DFT results

Calculations on orthorhombic Cd$_{2}$MgSSe$_{2}$ (No. 44) with GGA-PBE yield a calculated band gap of 1.2 eV.

Calculations on hexagonal La$_{2}$O$_{3}$ (No. 164) with HSE yield a calculated smallest direct gap of 5.412 eV. As measured, La2O3 (C-form, Ia-3) has an optical gap of 5.6 eV (film, onset of strong absorption, UV absorption edge).

Calculations on cubic CdAgMg$_{2}$ (No. 225) with revPBE+D3(BJ) yield a D(E) averaged from about 0.2 eV below to about 0.2 eV above E$_{F}$ of 0.259 states/eV per atom and a mean Fermi speed of 13.03 10⁵ m/s.

Calculations on Co2SiWO7 (Cm) with GGA-PBEsol yield a mean bond length between the Si site and its 5 nearest neighbours of 1.848 Å.

Calculations on orthorhombic Al$_{2}$ZnSe$_{4}$ (No. 40) with GGA-PBE yield an energy difference ΔE with respect to the I$\bar{4}$ ordered configuration of 19.34 meV per atom.

Calculations on monoclinic SnGe$_{3}$SSe$_{3}$ (No. 6) (uniaxial strain ∥ [001]: +3%, transverse dimensions constant) with HSE06@PBE yield a calculated smallest direct gap of 1.363 eV.

With optB88-vdW, we obtain for rhombohedral ReSSe (No. 160) (remark: doubtful: it includes the strain energy of another functional's geometry) a heat of formation of -0.2 eV per atom.

Calculations on C15 Ni$_{2}$Ca (No. 227) (+2.4% isotropic strain within the (001) plane) with GGA-PBE yield a D(E) averaged from about 0.2 eV below to about 0.2 eV above E$_{F}$ of 0.948 states/eV per atom, a strain energy E$_{s}$ of 7.026 meV per atom and a mean in-plane stress (negative in compression) of 3.084 GPa.